Computed values

Q: What does GGA-PBEsol give for Sn replacing Nb (Sn_Nb) in monoclinic yttrium orthoniobate (1 out of 4)?
A: The substitution energy is 6.32 eV.